Computed values

- isolated neutral Ne–Cr atom pair, lowest electronic state found, relative to the separate atoms: scalar-relativistic ωB97M-V (remark: not checked against measurements) V(r = 1.5 Å) 4.806 eV, V(r = 1.6 Å) 3.173 eV, V(r = 1.8 Å) 1.591 eV, V(r = 2 Å) 0.854 eV, V(r = 2.2 Å) 0.479 eV, V(r = 2.4 Å) 0.294 eV
- intermediate in the aqueous cleavage of the Si-H bond of Si(SiH3)3-H (a cluster model of silicon) by OH⁻, 3 further explicit waters, etchant at 1 mol/L, associative path; at this point: adduct: B3LYP-D4/C-PCM internuclear distance of the scissile Si–H bond to the leaving group 1.498 Å, internuclear separation R(Si–O) of the new bond 1.845 Å, bond angle between the newly attached and departing groups 92 °
- hydroxylated monoclinic ZrO<sub>2</sub>(-111) surface (4.5 bridging OH/nm²), B atom (in B2H6; bonded to 3 H, and to O of the surface) of reacted B2H6 (rearranged), coverage 0.75 per nm²: r²SCAN+rVV10 (remark: other products may be lower) minimum B–H bond length 1.20 Å, largest bond length d(B–H) 1.32 Å, B–O bond length to the surface 1.46 Å, vertical distance above the highest heavy atom of the adsorbate-free surface 0.6 Å
- reaction HF* + O* → OH* + F* on Mo(110): rev-vdW-DF2 (remark: this method missed its lab check; the top lies below the separated reactants or products) transition-state energy relative to the separately adsorbed reactants -0.02 eV
- one Y atom on free-standing monolayer 1T-SnS2 with two S vacancies, one in each face and as close as they can be: HSE06+rVV10 on r²SCAN+rVV10 geometries (remark: not checked against measurements) out-of-plane migration barrier through the layer, starting at the deepest site 2.57 eV
- Ag cluster with 4 atoms on Ag(111), unreacted with the surface: PBEsol (remark: the same calculation in r2SCAN+rVV10 missed its lab check) energy of the heaped or upright form less the flat-lying form 0.50 eV
- cyclo-[C(CH(CH<sub>3</sub>)<sub>2</sub>)CH(O)CHC(CH<sub>3</sub>)CHCH] on Ru(0001): rev-vdW-DF2 smallest bond length between H of the adsorbate and Ru of the surface 1.99 Å, smallest bond length between C of the adsorbate and Ru of the surface 2.15 Å, smallest bond length between O of the adsorbate and Ru of the surface 1.97 Å, d(C–H) in the adsorbate 1.15 Å, maximum C-C bond length within the adsorbate 1.54 Å, d(C–O) in the adsorbate 1.42 Å
- Ruddlesden–Popper (RP) compound Ba<sub>2</sub>ZrO<sub>4</sub>, (001) film at 0% biaxial strain, space group P42/ncm: PBEsol (remark: not checked against measurements; functionals give different space groups) strain energy relative to the unstrained cell 0.0 meV per formula unit, mean in-plane stress (positive for tension) 0.0 GPa
- CO adsorbed on Rh(111) precovered with 6.0 N per nm², 1.01 nm² cell: rev-vdW-DF2 (remark: the layer has a lower arrangement that the search missed) net Bader charge of the adsorbate -0.07 e, adsorption-induced work function change 0.05 eV, upper end of the adsorbate's harmonic vibrational spectrum 2017 cm⁻¹
- conversion of OH* to H* + O* on a δ-Ni<sub>2</sub>Si(100) slab terminated by its Ni layer (bulk axes b < a < c): harmonic transition-state theory on rev-vdW-DF2 (remark: this method missed its lab check on barriers) log10(k<sub>f</sub>/s⁻¹) at 200 °C 2.2, log10(k<sub>f</sub>/s⁻¹) at 300 °C 4.1, log10(k<sub>f</sub>/s⁻¹) at 400 °C 5.5, log10 of the reverse rate constant in s⁻¹ at 300 °C, per site at unit coverages 4.2
- Ir(CH<sub>2</sub>CHCH<sub>2</sub>)<sub>2</sub>(a) → Ir(CH<sub>2</sub>CHCH<sub>2</sub>)(CH<sub>2</sub>CCH<sub>2</sub>)(a) + H(a) on the Ir(111) facet: rev-vdW-DF2 (remark: the barrier may be far too high, as the path may not begin at the reactant's lowest pose) TS C···H distance (bond cleavage) 1.50 Å, abs(ν<sub>imag</sub>) at the TS, rigid slab 684 cm⁻¹, net charge on the adsorbate at the saddle point (Bader partitioning) 0.04 e, ΔZPE‡ (forward) -0.13 eV
- α-cristobalite SiO<sub>2</sub>(101) slab with single (Q3) silanols at a coverage of 4.9 nm⁻², O atom (in C4H11O3Si; bonded to C and Si; accepting an H bond from O) of the adsorbed product of the step O-Si(OEt)3* + H2O → O-Si(OH)(OEt)2* + EtOH (earlier: Si(OEt)4 binds at O-H and loses OEt as EtOH), coverage 0.61 per nm²: PBEsol ΔSCF on r²SCAN+rVV10 geometries (remark: its lab check passed, but had no case like this; the product may have lower forms) binding energy E<sub>b</sub> of the oxygen 1s level with respect to the vacuum level of the surface without adsorbates (calibrated to one measured line) 538.29 eV, O 1s core-level shift with respect to the substrate line 0.34 eV
- the gas-phase dissociative electron attachment e⁻ + PhCF3 → C7H4F3 (SMILES FC(F)(F)c1[c]cccc1) + H⁻, parent molecule: trifluoromethylbenzene: B2GP-PLYP-D3(BJ)//ωB97X-D3(BJ) (remark: not checked against measurements) E<sub>th</sub> (thermochemical, 0 K) 4.34 eV
- rutile TiO<sub>2</sub>, point defect Y<sub>Ti</sub>, with the pure elements as reservoirs: rev-vdW-DF2 with HSE06 band edges (remark: not checked against measurements) formation energy with the Fermi level at midgap 0.62 eV, energetically most favorable charge state, Fermi level halfway between VBM and CBM -1 e
- amorphous indium gallium zinc oxide with an atomic ratio of In:Ga:Zn = 4:1:1, O atom (bonded to 3 In and 1 Ga at 1.85 to 2.54 Å), defect-free, quenched sample 1: r2SCAN (remark: such values missed their lab check; a learned potential made the glass) electric quadrupole coupling constant C_Q of the O-17 nucleus -2.19 MHz, electric field gradient asymmetry parameter 0.67
- sandwich of non-crystalline Al<sub>2</sub>O<sub>3</sub> between TaN(001) slabs (oxygen content raised by 4.8 atoms per nm²), O atom (bonded to 3 Al at 1.81 to 1.82 Å; 3.7 Å into the amorphous Al2O3 from the electrode's outer plane) in a stack: PBEsol ΔSCF on r²SCAN geometries (remark: atoms' shifts narrowly missed their lab check; one small model of the interface; the stack has a lower, rebuilt form; the oxide's binding energies are probably too high) XPS binding energy of O 1s with respect to the Fermi level, calibrated to a single experimental line 532.48 eV
- clean W(110), reaction AlMe3 → C3H8Al* + H* (by C-H scission; AlMe3 = trimethylaluminium) at a full inhibitor layer of butanethiol (bound by BuSH → C4H9* + S* + ½ H2; 2.7 per nm²), 1.48 nm² cell: r²SCAN+rVV10 (remark: the inhibitors move aside, over an unknown barrier) Bader charge on the reacting W atom in the transition state 0.34 e, Bader charge on the reacting C atom in the transition state -0.96 e, Bader charge on the reacting H atom in the transition state -0.17 e
- the aqueous cleavage of the Si-N bond of Si(NH2)2(OH)-NHSiH3 (a cluster model of silicon nitride) by OH⁻, 1 further explicit water, etchant at 1 mol/L, associative path: r²SCAN-D4/SMD//B3LYP-D4 (remark: this method missed its lab check; with so few waters the separated reactants lie too high, so the etchant seems too reactive) complexation free energy at 25 °C (reactant complex minus separated reactants) -14.3 kJ/mol, G(TS1) − G(separated reactants) for Si–O formation at 25 °C 39.3 kJ/mol, Gibbs free energy of the intermediate (adduct) relative to the separated reactants at 25 °C 11.2 kJ/mol, free energy of the second transition state (Si–N bond breaking and 2 hydrogen transfers) with respect to the isolated reactants at 25 °C 31.2 kJ/mol, free energy of the product complex with respect to the isolated reactants at 25 °C -37.7 kJ/mol
- B at the Mo(110)/TiN(111) coincidence interface with Ti-terminated TiN, most stable interstitial site, one solute atom per 0.98 nm², matched at 14:13 surface cells, rotated by 0.8°, TiN strained by 0.2% and -2.7%: r2SCAN (remark: not checked against measurements; an idealized interface, with no sites tried inside the TiN) segregation energy from interstitial solution in bulk molybdenum (negative when the solute is bound) -1.94 eV
- Al<sub>3</sub>Os<sub>2</sub> (I4/mmm), disorder due to antisite defects, long-range order parameter 0.00, where 1 is ordered and 0 random, begun with parallel moments: r²SCAN on PBEsol geometries (remark: the lattice partly rebuilt itself on relaxing; a cell changed shape, which a film might not allow; this functional tends to overestimate metals' moments) average magnitude of the atomic magnetic moments 0.00 μ_B, maximum absolute atomic magnetic moment 0.17 μ_B
- an O vacancy in amorphous In-Ga oxide (In:Ga = 1:5), 180-atom sample no. 7, Fermi level at the conduction band minimum, against ½O2: HISS (remark: a learned potential made the glass; not checked against measurements) lowest defect formation energy over all sites, charge state +2 3.94 eV, lowest defect formation energy over all sites, charge state 0 3.35 eV
- fragmentation of adsorbed Si<sub>2</sub>H<sub>6</sub> into adsorbed SiH<sub>3</sub>SiH<sub>2</sub> and one hydrogen adatom on the Si-terminated (111) face of C54 TiSi<sub>2</sub> precovered with chlorine at an areal density of 10.3 atoms/nm², 1.36 nm² cell: rev-vdW-DF2 (remark: this method missed its lab check on clean surfaces' barriers; the layer has a lower arrangement that the search missed; the barrier may be too high, as the path starts above the reactants' lowest state; the surface itself rearranges; counts from the reactant's rearranged layer; the top may be too high, as its layer is in a higher form than the reactant's; may include a further rebuilding of the surface; it binds differently on the clean surface) change in transition-state energy from the clean surface, with both energies relative to the gas 1.73 eV
- the reaction PH* → H* + P* on Mo/N-terminated β-Mo2N(001): harmonic transition-state theory on rev-vdW-DF2 (remark: this method missed its lab check on barriers; the saddle is mainly another motion than the bond's breaking) log10 of the reverse rate constant in s⁻¹ at 300 °C, per site at unit coverages 5.2
- AlNi (Pm-3m), point defect Al<sub>i</sub>: r2SCAN (remark: not checked against measurements; its lowest form is Al on Ni's site plus Ni interstitial; a lower path may exist) migration volume -0.2 Å³, ν<sub>0</sub> (Vineyard) 6.4 THz, magnitude of the unstable-mode frequency at the saddle point 1.3 THz
- zinc-blende Ge<sub>0.5</sub>Si<sub>0.5</sub>, point defect Mg<sub>Si</sub>: DD-RSH-CAM (remark: a charge may not be stable) lower limit of the stable charge states -2 e
- the reaction SiCl2I2* → SiClI2* + Cl* on Si-terminated NbSi2(10-12): rev-vdW-DF2 (remark: this method missed its lab check; only an estimate, as no saddle converged) activation energy from the adsorbed reactant 0.22 eV, TS energy vs. gas-phase reactant -0.47 eV
- clean Co(0001) vs. amorphous SiO<sub>2</sub> with 4.1 OH/nm², initial uptake of tricarbonyl(trimethylenemethane)ruthenium after the inhibitor acetic acid (100 Pa; a full layer wherever it stays), precursor at 10 Pa: transition-state theory on r²SCAN+rVV10 (no better than guessing on published processes) (remark: this method missed its lab check on sticking probabilities; first steps on ideal surfaces, not a film's selectivity; one patch of a glass that a learned potential made; the reference surface relaxed to a lower form; the slab has a lower form; this approach missed its lab check on selectivity; uptake on SiO2 may be too high) orders of magnitude by which uptake on Co(0001) is faster than on SiO<sub>2</sub> at 150 °C -3.2
- interstitial hydrogen near the interfaces of SiO<sub>2</sub> with the two polar faces of GaN, 2.2 Å into the GaN from interface 2, the N face, (000-1), of GaN against SiO2, bonded to 1 N at charge +1, bonded to 3 Ga at charge -1, Fermi level at the VBM of GaN, against H2 molecules: HISS (remark: one site in one model; not checked against measurements) defect formation energy in charge state +1 -1.87 eV, defect formation energy in charge state 0 3.05 eV, defect formation energy in charge state -1 5.10 eV
- transfer of SiI<sub>3</sub> from adsorbed cyclo[CH(SiI<sub>3</sub>)CHCHCHCH] to the Si-terminated (112) face of tetragonal MoSi<sub>2</sub> to leave adsorbed Cp: harmonic transition-state theory on RPBE//rev-vdW-DF2 (remark: the surface itself rearranges) log10 of the reverse rate constant in s⁻¹ at 300 °C, per site at unit coverages 1.7
- Ta(NtBu)(NEt2)3 adsorbed on hydroxylated bixbyite Y2O3(111), with 3.1 bridging OH per nm², coverage 0.52 per nm², intact: RPBE-D3//r²SCAN+rVV10 (remark: not checked against measurements) E<sub>slab</sub>+ads − E<sub>slab</sub> − E<sub>ads</sub>,free -1.48 eV
- (Mg, Zr)-codoped w-AlN with Mg on 25% and Zr on 25% of cation sites, stress-free, one quasi-random Al24Mg12Zr12N48 cell: r²SCAN+rVV10 (remark: this method missed its lab check) thickness-mode electromechanical coupling coefficient kt² 30.7 %
- InGaZnO<sub>4</sub> quenched into the amorphous state at 3 K ps⁻¹, Zn atom (bonded to 4 O at 1.89 to 2.06 Å), defect-free, quenched sample 7: HSE06 on r²SCAN geometries (remark: such values missed their lab check; a learned potential made the glass; the sign means little, as η is near 1) ⁶⁷Zn quadrupolar coupling constant C_Q -22.5 MHz